{"compound": "tetragonal RuAlN", "space_group": "P4/nmm", "method": "r2SCAN", "calculated band gap [eV]": 0.0}
{"compound": "trigonal Al₂AsSb", "space_group": "P3m1", "system": "[11̄00] axis strained uniaxially by +2%", "method": "LDA", "calculated band gap [eV]": 0.3}
{"compound": "tetragonal PbSnO₂", "space_group": "P4mm", "method": "HSE06@PBE", "calculated band gap [eV]": 1.2}
{"compound": "WSSe", "system": "2D sheet", "method": "HSEsol", "calculated band gap [eV]": 2.2}
{"compound": "CaH₄ZnO₄", "system": "2D sheet, strained -0.5% along both in-plane axes", "method": "HSE06@PBE", "calculated band gap [eV]": 4.7}
{"compound": "monoclinic AlGa₅P₆", "space_group": "Cm", "system": "ε_biax = +2% in the (100) plane", "method": "AM05", "calculated band gap [eV]": 1.2}
{"compound": "trigonal SnGe₆C", "space_group": "P3m1", "system": "[0001] axis strained uniaxially by +3%", "method": "rev-vdW-DF2", "calculated band gap [eV]": 0.0}
{"compound": "trigonal GeSc₃SbS₇", "space_group": "P3m1", "method": "HSE03", "calculated band gap [eV]": 1.2}
{"compound": "tetragonal HfTiO₄", "space_group": "P4̄m2", "method": "HSE06", "calculated band gap [eV]": 4.0, "experiment": "HfTiO4 (orthorhombic, Pbcn): optical gap 3.42 eV (film, as deposited, indirect allowed transition, XPS Hf:Ti 0.48:0.52, optical absorption)"}
{"compound": "tetragonal KMgScN₂", "space_group": "P4̄m2", "method": "PBE0+D3(BJ)-ATM", "calculated band gap [eV]": 3.2}
{"compound": "cubic ScH₂", "space_group": "Fm3̄m", "system": "lattice parameters set to LuH₂ values", "method": "WC", "calculated band gap [eV]": 0.0}
{"compound": "AlBN2", "space_group": "P3m1", "system": "-3.6% biaxial strain in the (0001) plane, other dimensions held", "method": "WC", "calculated band gap [eV]": 3.5}